Calculated properties

Formula  Symmetry  Case  Theory  Remark  Formation energy per atom [eV atom⁻¹]  measured
GeTe2  P42/nmc  -  r²SCAN+rVV10  doubtful: it includes the strain energy of another functional's geometry  0.03  -
MgO2Zn  P3m1, no. 156  P3m1 ordered phase, 17% dissimilar pairs  PBEsol+D3  -  -2.16  -
MoReS2Te2  P-6m2  -  PBE+D3(BJ)  -  -0.38  -
GeSb2Te4  R3m  -  WC  doubtful: it includes the strain energy of another functional's geometry  -0.10  GeSb2Te4 (layered tetradymite-like, R-3m): formation enthalpy -79.14 kJ/mol, or -0.1172 eV/atom (298 K, silver-saturated, extrapolated from 455-505 K, EMF of galvanic cells)